Computed values

- gaseous SnS2, name: tin disulfide: binary-encounter-Bethe (BEB) theory on G0W0 levels//ωB97X-D3(BJ) (remark: not checked against measurements) total electron-impact ionization cross section at 70 eV 12.0 Å², total electron-impact ionization cross section at 100 eV 10.9 Å², total electron-impact ionization cross section at 200 eV 7.90 Å², total electron-impact ionization cross section at 500 eV 4.31 Å², total electron-impact ionization cross section at 1000 eV 2.53 Å²
- a-InGaZnO4 (6.9 OH/nm²), band of the bend of OH bonded to Ga and In (mixed with the bend of NH bonded to C and Si; the lower in wavenumber of 2 such; one mode per cell) at the reacting site before the step O-SiH2(NHtBu)* + H2O → O-SiH2(OH)* + tBuNH2 (earlier: SiH2(NHtBu)2 binds at O-H and loses NHtBu as tBuNH2), 1.2 nm² cell: r2SCAN+rVV10 (remark: not checked against measurements; one small patch, and a learned potential made the glass) infrared intensity (per cell, field normal to the surface) 27 km/mol
- aqueous process that converts H2O2 + In(OH)2(NHInF2(H2O))(H2O) to InF2(OOH)(H2O) + In(OH)2(NH2)(H2O), undissociated molecules at 1 mol/L in pure water, no explicit solvent: ωB97M-V/C-PCM//B3LYP-D4 (remark: checked against only a few measurements) Gibbs energy of reaction at 25 °C 30.2 kJ/mol
- wet-etch step in which aqueous NH2O⁻ breaks the Si-H bond in silicon native oxide (modeled as the cluster Si(OSiH3)(SiH3)2-H), 3 further explicit waters, etchant at 1 mol/L, associative path: r2SCAN-D4/SMD//B3LYP-D4 (remark: this method missed its lab check) Gibbs energy barrier at 25 °C (largest rise from the reactants or any minimum reached first) 56.9 kJ/mol, log10 of the Eyring rate per bond in s⁻¹ (25 °C, 1 mol/L of etchant) 2.8
- amorphous InZnO_x (In/Zn = 1/2), In atom (bonded to 5 O; to 4 O without the defect; 3.84 Å from the defect) at an O vacancy (charge +2; the missing O was bonded to 1 In and 3 Zn; nearest metals Zn at 1.6 Å, Zn at 2.2 Å, Zn at 2.2 Å, In at 3.2 Å and In at 3.3 Å): HSE06 on r2SCAN geometries (remark: such values missed their lab check, which had only other elements; a learned potential made the glass; includes a lasting rearrangement of the glass) quadrupole coupling C_Q of ¹¹⁵In -221 MHz
- adsorbed Co(CO)4 on Si-terminated CoSi2(111) carrying 5.4 pre-adsorbed I per nm², 1.12 nm² cell: rev-vdW-DF2 (remark: this method missed its lab check on clean surfaces) adsorption energy (negative if bound) -1.29 eV, change in adsorption energy from the clean surface (positive if weaker) 0.60 eV
- amorphous In-Ga-Zn-O (In:Ga:Zn = 3:1:1), Ga atom (bonded to 4 O; to 5 O without the defect; 3.86 Å from the defect) at an O vacancy holding two H (charge 0; as two H on metals; the missing O was bonded to 2 In and 1 Ga; nearest metals In at 1.8 Å, Ga at 2.0 Å, In at 2.9 Å, Zn at 3.1 Å and In at 3.3 Å): LAK on r2SCAN geometries (remark: such values missed their lab check; a learned potential made the glass; includes a lasting rearrangement of the glass) quadrupole coupling C_Q of ⁷¹Ga -28.3 MHz
- AlN (P63mc), ordered alloy with Te on 1 of 8 N sites, wurtzite structure, neutral Al8N7Te cell of symmetry P3m1, in tension along [0001], other stresses relaxed: RPBE true tensile stress (at 8.8% tensile strain) 18.0 GPa
- bare Cu2O(111), surface Cu atom (bonded to O, and to S of the adsorbate; 0.6 Å below the adsorbate-free surface's top heavy atom) beside intact adsorbed EtSH, coverage 0.81 per nm²: HSE06 ΔSCF on r2SCAN+rVV10 geometries (remark: its lab check passed, but had no case like this; another termination may be more stable; the surface is metastable, as it has a lower form; less sure for a transition metal in a compound) core-level Cu 2p3/2 binding-energy shift (relative to the substrate's own line) 0.82 eV
- tetragonal-phase (P4mm) PbTiO3 (001) capacitor with a SrO-ended SrRuO3(001) lower electrode and an Ag(001) upper electrode, shorted, 17 cation planes thick, ending in TiO2, cubic perovskite SrRuO3 and fcc Ag strained to fit the film, abrupt single-domain model, polarized away from the top interface, reached by spontaneous reversal from the opposite polarity: TASK on r2SCAN+rVV10 geometries (remark: the same calculation in HSE06 missed its lab check; the top electrode is strained by up to 5.0%; sensitive to the k-mesh; carriers spilled into the film in r2SCAN+rVV10, so barriers and fields reflect a pinned band edge, not the interface) electron barrier (interface that the polarization points away from) 1.05 eV, electron barrier (interface that the polarization points toward) -0.32 eV, hole barrier (interface that the polarization points away from) 1.43 eV, hole barrier (interface that the polarization points toward) 2.81 eV
- A-lanthana, antimony substitutional on lanthanum, net spin 0 μB at charge 0 and 1 μB at charge -1: HISS (remark: one charge is never the lowest (negative U); from an extrapolated curve; such values missed their lab check) relaxation energy (charge -1, from the geometry of charge 0) 2.04 eV, Huang Rhys factor (charge -1, from the geometry of charge 0) 96
- anatase (titania), yttrium substitutional on titanium, charge 0, spin 1/2, about C2v symmetry, nucleus: Y with 6 O at 2.12 to 2.33 Å, part of the defect, 2.33 Å from the atom with the most spin: hybrid DFT (HSE06) (remark: a lower, rearranged state exists; the isotropic part lacks core polarization) isotropic ⁸⁹Y hyperfine coupling a 4.67 MHz, axial ⁸⁹Y hyperfine coupling b (A∥ = a + 2b) -0.53 MHz
- W(110)/wz-Al0.67Sc0.33N(0001)/W(110) heterostructure under short-circuit conditions, 10 cation planes thick, ordered alloy with zigzag chains of the rarer cation, bcc W strained to fit the film, abrupt single-domain model, planes counted from the interface that the polarization points away from: r2SCAN+rVV10 (remark: not checked against measurements) out-of-plane polar cation-anion offset in cation plane 1 0.54 Å, out-of-plane polar cation-anion offset in cation plane 2 0.52 Å, out-of-plane polar cation-anion offset in cation plane 3 0.52 Å, out-of-plane polar cation-anion offset in cation plane 4 0.52 Å, out-of-plane polar cation-anion offset in cation plane 5 0.52 Å, out-of-plane polar cation-anion offset in cation plane 6 0.52 Å
- Pca2₁ HfO2 with 6.25% Ho on cation sites, compensated by vacancies on 1.56% of O sites, stress-free, one quasi-random Hf30Ho2O63 cell, lowest unconstrained path found for polarization reversal in 32 formula units: r2SCAN+rVV10 (remark: not checked against measurements) switching barrier 50.9 meV per formula unit
- the reaction HCOOH* → COOH* + H* on Ir(111) precovered with 7.8 CO per nm², 1.03 nm² cell: RPBE//rev-vdW-DF2 (remark: the layer rearranges into a higher form than its reference, and a lower one may exist; the saddle is mainly another motion than the bond's breaking) reverse activation barrier from the separately adsorbed products 1.04 eV, energy of the transition state less that on the clean surface, both relative to the gas 0.78 eV
- reaction [Pb(C3H4N2)(H2O)3]²⁺ + C3H4N2 ⇌ [Pb(C3H4N2)2(H2O)2]²⁺ + H2O in aqueous solution, ligand, in any protonation state: imidazole: LC-ωPBE-D3(BJ)/SMD//B3LYP-D4 with no outer waters (remark: the same calculation in ωB97M-V/SMD missed its lab check; the method's mean absolute error on like measurements is 10.4 log units) log10 of the binding constant at 25 °C 2.3
- V_O in amorphous In-Ga-Zn-O (In:Ga:Zn = 3:2:1 at. ratio), 174-atom sample no. 6: HISS (remark: a learned potential made the glass; not checked against measurements; corrected for the glass's own relaxation) long-range migration barrier from the deepest site (charge +2) 2.03 eV
- SiI2OC(CH3)(CHC(CH3)(O)) adsorbed on Ni/Si-terminated NiSi(010) (axes b < a < c): rev-vdW-DF2 net Bader charge on the adsorbate -1.61 e, work function change on adsorption (one adsorbate per 1.73 nm²) -0.54 eV, highest harmonic wavenumber of the adsorbate 3036 cm-1
- Nb4N3 (I4/mmm), vacancy-mediated migration of magnesium, on Nb's site, paired with a vacancy of Nb, rich limits set by the pure elements or spontaneous vacancies, ignoring other compounds: DFT (r2SCAN) (remark: this method missed its lab check; diffusion in real samples may be far faster) activation energy of diffusion with equilibrium vacancies (Nb-rich) 5.13 eV, activation energy of diffusion with equilibrium vacancies (N-rich) 3.50 eV
- tungsten disilicide (I4/mmm), beryllium in an interstitial position: RPBE on r2SCAN geometries (remark: not checked against measurements; may not be converged with the cell's size) solution energy (against bulk Be) 2.41 eV
- thermal ALD of Al3Sc on Al/Sc-terminated Al3Sc(111) from ScBr3, then Al(CH3)3, doses: 10 Pa for 2 s then 100 Pa for 10 s, with 5 s purges: a mean-field microkinetic model on optB88-vdW//rev-vdW-DF2 (worse than guessing on published processes) (remark: this model missed its lab check; saturation is unsure, as dense layers rebuild the surface; no growth of Al3Sc, with solid C favoured; that may be false, as this functional puts deposition too far uphill; the co-reactant alone keeps depositing its own metal; not yet steady) net Al growth per cycle (400 °C) 0.83 atoms/nm²
- fluorinated monoclinic ZrO2(-111), with 18.0 F per nm², reaction ZrI* + 3 F* → Zr vacancy + ZrF3I(g) at a top Zr atom (originally bonded to 6 F; already out on the surface, 6.4 Å from its lattice site), in a rebuilt form of the surface, 1.33 nm² cell: ωB97M-V//r2SCAN+rVV10 (remark: not checked against measurements; the surface has many rebuilt forms, and lower ones may exist; the surface is metastable, as it has a lower form) desorption energy of the etch product 2.53 eV
- Ge–Si bond cleavage in Ge(OH)F2-SiH3 (a cluster model of SiGe) by HF in aqueous solution, 3 further explicit waters, etchant at 1 mol/L, an alternative to the lowest path found, associative path: PBE0-D3(BJ)/SMD//B3LYP-D4 (remark: this method missed its lab check; ωB97M-V's barriers for Ge and SiGe are far above those from measured etch rates) Gibbs energy barrier at 25 °C (largest rise from the reactants or any minimum reached first) 191.6 kJ/mol
- amorphous In-Ga oxide (In:Ga = 1:5), 13 O atoms (those within 4 Å of the defect) at an O vacancy (charge 0; the missing O was bonded to 4 Ga; nearest metals Ga at 1.5 Å, Ga at 2.0 Å, Ga at 2.3 Å, Ga at 2.4 Å and Ga at 3.3 Å): DFT (r2SCAN) (remark: not checked against measurements; a learned potential made the glass) mean initial-state O 1s binding-energy shift (relative to the same atoms without the defect) -0.02 eV